Simulation summary

Formula & Space group & System & Theory & Result \\
\hline
Ni & - & film, in (11$\bar{2}$0) orientation,, about 8 Å thick, with Pd for the outermost Ni & LDA & work function 5.2 eV \\
monoclinic ordered Hf$_{0.75}$Zr$_{0.25}$S$_2$ & C2/m & substitutional Br impurity at the S site (site 1 of 4), 6.25% Br & PBE+D3(BJ) & lattice constant a 24.07 Å; lattice constant b 3.601 Å; lattice constant c 6.241 Å; mean distance from the doped site to its 3 nearest neighbours 2.763 Å; change in volume per atom 0.831 % \\